Simulation summary

We ran r2SCAN+rVV10 on ordered ZrPtSe₃.₅Te₀.₅ [P3m1, no. 156] and found that its softest optical mode frequency at q = 0 (negative if unstable) is 19.00 cm-1.
When Mg2CdO3 [C2/c] is calculated with r2SCAN (remark: without LO-TO splitting), the maximum zone-center phonon frequency (no LO-TO splitting) is 569 cm-1.
When PtK₂S₂ [Immm, no. 71] ((010)-plane biaxial strain: +3%) is calculated with r2SCAN, the strain energy is 13.07 meV atom⁻¹ and the avg. in-plane stress (+ = tension) is 2.807 GPa.
We ran r2SCAN+D3(BJ) on W3S5Se [P3m1] and found that its softest optical mode frequency at q = 0 (negative if unstable) is 20.80 cm-1.
When ordered HgGeP₁.₅Sb₀.₅ [C2, no. 5] is calculated with LDA, the V/N is 23.4 Å^3/atom.
When SnAgZn₂Pd₄ [P4/mmm, no. 123] is calculated with HSE06, the DOS near EF (about ±0.2 eV) is 0.313 states/eV per atom.
When ZnBe₃S₂Se₂ [R3m, no. 160] is calculated with r2SCAN, the softest optical mode frequency at q = 0 (negative if unstable) is 61.96 cm-1, the mean high-frequency relative permittivity is 5.447, the direction-averaged n(0) is 2.334 and the ne − no is 0.016.
When Ag₃Rb₂FrP₂ [R3̄m, no. 166] is calculated with HSE06, the calculated band gap Eg is 2.00 eV.